We ran r2SCAN on HSE06 geometries on the H–Se complex (H<sub>i</sub>–Se<sub>As</sub>) in cubic GaAs (charge +1, spin 1/2, about C3v symmetry, nucleus: H with 1 Ga at 1.69 Å and 1 Se at 1.76 Å, part of the defect, 1.76 Å from the atom with the most spin) (remark: this charge is never the stable one) and found that its ¹H Fermi contact coupling is 224 MHz, its ¹H anisotropic hyperfine constant b (A∥ = a + 2b) is 14.9 MHz and its Voronoi spin population of the atom is 0.217 electrons.
We ran DD-PBE0 on HSE06 geometries on the H–Y complex (H<sub>i</sub>–Y<sub>Hf</sub>) in monoclinic HfO<sub>2</sub> (charge -1, spin 1/2, about C1 symmetry, nucleus: H with 1 O at 0.98 Å, 1 Hf at 2.33 Å and 1 Y at 2.73 Å, part of the defect, 2.33 Å from the atom with the most spin) (remark: this charge is never the stable one) and found that its ¹H Fermi contact coupling is 8.36 MHz, its ¹H anisotropic hyperfine constant b (A∥ = a + 2b) is 2.10 MHz and its Voronoi spin population of the atom is 0.012 electrons.